Simulation summary

compound; space group; system; theory; remark; result; expt.
InBAsSb; R3m; -; r²SCAN+rVV10; -; "density of states within about 0.2 eV of the Fermi level 0.324 states/eV per atom; mean Fermi velocity 9.283 10⁵ m/s"; -
Cd₃Hg₃S₄Se₂; Cm; -1.6% [100] uniaxial strain; GGA-PBEsol; -; "longest distance from Se to its first shell of neighbours 2.651 Å; mean transverse strain 0.587 %"; -
rock-salt ScS; -; (111) biaxial strain, ε = +4.5%; GGA-PBE; without LO-TO splitting; top optical phonon 278 cm-1; -
GeBi₂Se₂Te₂; -; sheet; WC; -; calculated band gap 0.4 eV; -
AlSb; F-43m; on the lattice of GaSb; r²SCAN; -; "Poisson's ratio (Hill average) 0.275; longitudinal speed of sound in a polycrystal 4.953 km/s; transverse speed of sound in a polycrystal 2.760 km/s; elastic Debye temperature 298.3 K"; "unstrained AlSb (F-43m): longitudinal speed of sound = 4.85 km/s (298 K), transverse speed of sound = 2.84 km/s, Debye temperature = 292 K; unstrained AlSb (zincblende, F-43m): Poisson's ratio = 0.33"
CrNi6Al; P4/mmm; -; revPBE; -; calculated band gap 0.0 eV; -
TiMoSi₄; Amm2; (001) biaxial strain, ε = +2%; GGA-PBE; -; "density of states within about 0.2 eV of the Fermi level 0.691 states/eV per atom; energy relative to the unstrained cell 7.471 meV/atom; mean in-plane stress, positive in tension 3.722 GPa"; -
NbCrC; P3m1; -; SevenNet-l3i5 (machine-learned potential); -; volume 12 Å³/atom; -